First-principles data

Q: What does r²SCAN+rVV10 give for the (110) face of SbF5 (antimony(V) fluoride) (space group C2/c) (outermost layer F, subsurface F, F, F and F)?
A: The tensile surface stress averaged over directions is -0.1 N/m.

Task: estimate the r²SCAN with HSE06 band edges result for the point defect Ge(Be) in chalcopyrite BeGeP2 (remark: further charges may be stable).
Answer: transition level above valence band (+2/+1) 1.43 eV, transition level below conduction band (+2/+1) 0.19 eV, transition level above valence band (+1/0) 1.57 eV and transition level below conduction band (+1/0) 0.05 eV

Task: estimate the r²SCAN+rVV10 result for the (010) face of Ba2Cd2Sb3 (space group C2/m) (outermost layer Ba2Cd2Sb3, subsurface Ba2Cd2Sb3, from the bulk band edges).
Answer: electron affinity 3.27 eV

Q: What does DFT (r2SCAN) give for the point defect V(Sc)^{0} in Sc2Cr4Si5 (space group Ibam) (at the Sc-rich extreme)?
A: The unrelaxed formation energy is 3.19 eV and the change of net moment is 0.1 μB.

Q: What does r²SCAN+rVV10 give for the (100) face of tetragonal rubidium hexaiodotellurate(IV) (space group P4/mnc) (outermost layer I, subsurface I and Rb2TeI2)?
A: The tensile surface stress averaged over directions is 0.1 N/m.

Task: estimate the DFT (r2SCAN) result for the (100) face of HfZr2FeCu2Al3 (space group Amm2) (outermost layer Cu2Al3, subsurface HfZr2Fe and, on the other side, outermost layer HfZr2Fe, subsurface Cu2Al3).
Answer: mean surface energy 2.08 J/m² and mean tensile surface stress averaged over directions 0.7 N/m

Task: estimate the DFT (r2SCAN) result for the (0001) face of BaPt3 (space group R-3m) (outermost layer half a layer of Ba, subsurface Pt).
Answer: tensile surface stress averaged over directions 0.7 N/m

Task: estimate the DFT (r2SCAN) result for the (100) face of Zr2Co6B (space group Fm-3m) (outermost layer half a layer of Co, subsurface 2 Zr and, on the other side, outermost layer half a layer of Co, subsurface Co4B).
Answer: mean surface energy 2.59 J/m² and mean tensile surface stress averaged over directions 1.9 N/m

Task: estimate the DFT (r2SCAN) result for the (0001) face of CaRh3B2 (space group P6/mmm) (outermost layer half a layer of Rh, subsurface CaB2).
Answer: work function 3.71 eV

Q: What does r²SCAN+rVV10 give for the (101) surface of MgGa2SnAs4 (space group I-42m) (ending in half a plane of Mg over As, from the bulk band edges)?
A: The electron affinity is 3.99 eV.

Task: estimate the DFT (r2SCAN) result for the (001) face of β-magnesium pyrovanadate (outermost layer O, subsurface O, Mg and V, from the bulk band edges).
Answer: ionization energy 7.52 eV

Q: What does r²SCAN with HSE06 band edges give for interstitial H in InAlO3 (space group P63/mmc) (in the growth that favours it most)?
A: The formation energy with Fermi level at valence band top (charge +1) is -1.33 eV and the formation energy with Fermi level at valence band top (charge -1) is 6.10 eV.